DFT results

At the DFT-r2SCAN level, Y₆CoAs₂ in Imm2 shows an electrons per atom (filled shells, Y 4d) of 2.1, a band centre from the Fermi level (filled shells, Y 4d) of -1.78 eV, an electrons per atom (filled shells, Co 3d) of 7.8, a band centre from the Fermi level (filled shells, Co 3d) of -1.83 eV, an electrons per atom (filled shells, As 4s) of 1.5 and a band centre from the Fermi level (filled shells, As 4s) of -11.24 eV. At the r2SCAN+rVV10 level, Gd₅Bi₃ in P6₃/mcm shows an electrons per atom (filled shells, Gd 5d) of 2.2, a band centre from the Fermi level (filled shells, Gd 5d) of -2.05 eV, an electrons per atom (filled shells, Gd 4f) of 7.0, a band centre from the Fermi level (filled shells, Gd 4f) of -5.97 eV, an electrons per atom (filled shells, Bi 6s) of 1.6 and a band centre from the Fermi level (filled shells, Bi 6s) of -11.45 eV. According to DFT-r2SCAN, Y₂Cu₄Zn₅ in Immm has an electrons per atom (filled shells, Y 4d) of 2.7, a band centre from the Fermi level (filled shells, Y 4d) of -2.23 eV, an electrons per atom (filled shells, Cu 3d) of 9.8, a band centre from the Fermi level (filled shells, Cu 3d) of -3.28 eV, an electrons per atom (filled shells, Zn 3d) of 10 and a band centre from the Fermi level (filled shells, Zn 3d) of -7.42 eV. According to DFT-r2SCAN, Ni3Zn5 in I4/mmm has an electrons per atom (filled shells, Ni 3d) of 9.1, a band centre from the Fermi level (filled shells, Ni 3d) of -1.87 eV, an electrons per atom (filled shells, Zn 3d) of 10 and a band centre from the Fermi level (filled shells, Zn 3d) of -7.74 eV. At the DFT-r2SCAN level, Hf2In4Ga in P4/mbm shows an electrons per atom (filled shells, Ga 4s) of 1.1, a band centre from the Fermi level (filled shells, Ga 4s) of -6.26 eV, an electrons per atom (filled shells, Ga 4p) of 2.1 and a band centre from the Fermi level (filled shells, Ga 4p) of -3.00 eV. According to DFT-r2SCAN, Cr₂Ir₃Zn in P4/mmm has an electrons per atom (filled shells, Cr 3d) of 4.9, a band centre from the Fermi level (filled shells, Cr 3d) of -2.14 eV, an electrons per atom (filled shells, Ir 5d) of 8.1, a band centre from the Fermi level (filled shells, Ir 5d) of -3.06 eV, an electrons per atom (filled shells, Zn 3d) of 9.9 and a band centre from the Fermi level (filled shells, Zn 3d) of -7.26 eV. According to DFT-r2SCAN, Sc₅Co₂Zn in I4/mcm has an electrons per atom (filled shells, Sc 3d) of 1.9, a band centre from the Fermi level (filled shells, Sc 3d) of -1.55 eV, an electrons per atom (filled shells, Co 3d) of 8.0, a band centre from the Fermi level (filled shells, Co 3d) of -1.74 eV, an electrons per atom (filled shells, Zn 3d) of 9.9 and a band centre from the Fermi level (filled shells, Zn 3d) of -7.22 eV. At the DFT-r2SCAN level, Y₆NiPd in Pmc2₁ shows an electrons per atom (filled shells, Y 4d) of 2.0, a band centre from the Fermi level (filled shells, Y 4d) of -1.28 eV, an electrons per atom (filled shells, Ni 3d) of 8.9, a band centre from the Fermi level (filled shells, Ni 3d) of -2.02 eV, an electrons per atom (filled shells, Pd 4d) of 9.2 and a band centre from the Fermi level (filled shells, Pd 4d) of -3.73 eV.